amorphous SiO2 with 4.1 OH per nm², reaction O-H* + MoCl5 → O-MoCl4* + HCl at a full inhibitor layer of tris(dimethylamino)(methyl)silane (bound by SiMe(NMe2)3 + H* → SiC5H15N2* + C2H7N; 1.4 per nm²), 1.45 nm² cell, gas at 10 Pa; transition-state theory on optB88-vdW//r2SCAN+rVV10 (remark: not checked against measurements; from a constrained structure, not a true saddle; one patch of a glass that a learned potential made; the adsorbed precursor is ionized, so this holds only at about one per cell; the slab has a lower form; with estimated vibrations); log10 of the net turnover frequency in s⁻¹ at 250 °C, neglecting competing reactions: 2.2; log10 of the net turnover frequency in s⁻¹ at 400 °C, neglecting competing reactions: 1.6; log10 of the net turnover frequency in s⁻¹ at 550 °C, neglecting competing reactions: 1.2